BaW6N9 (space group P-62m) / r2SCAN meta-GGA / density 10.96 g/cm³ / cohesive energy 6.47 eV/atom / states at Fermi level 0.149 per eV per atom
Ba2B3C15 (space group P6_3/mmc, hexagonal) / r2SCAN meta-GGA / density 3.05 g/cm³ / energy above competing phases 54 meV/atom / cohesive energy 6.99 eV/atom / states at Fermi level 0.24 per eV per atom
LiHoTe2 (space group Fd-3m, cubic) / r2SCAN+rVV10 / density 6.33 g/cm³ / energy above competing phases -37 meV/atom
LaSCl (space group P21/c) / r2SCAN+rVV10 / density 4.01 g/cm³ / energy above competing phases 11 meV/atom / cohesive energy 5.55 eV/atom [expt.: LaSCl (orthorhombic, α-CeSI type, Pbca): density = 4.16 g/cm³ (X-ray density, X-ray powder diffraction)]
bixbyite Al2O3 (space group Ia-3, cubic) / r2SCAN meta-GGA / density 3.86 g/cm³ / energy above competing phases 40 meV/atom / cohesive energy 6.41 eV/atom [expt.: Al2O3 (hexagonal, R-3c): cohesive energy = 6.342 eV per atom (0 K); Al2O3 (phase not stated): density = 3.98 g/cm³ (single crystal, whisker)]
NaPt8Si6 (space group P4/mmm, tetragonal) / r2SCAN meta-GGA / density 11.49 g/cm³ / cohesive energy 5.64 eV/atom / states at Fermi level 0.243 per eV per atom
Ba2CuUO6 (space group I4/m, tetragonal) / r2SCAN meta-GGA / density 7.51 g/cm³ / energy above competing phases 21 meV/atom / cohesive energy 5.88 eV/atom
C14 MgIr2 / r2SCAN meta-GGA / density 14.00 g/cm³ / energy above competing phases 16 meV/atom / cohesive energy 5.64 eV/atom / states at Fermi level 0.73 per eV per atom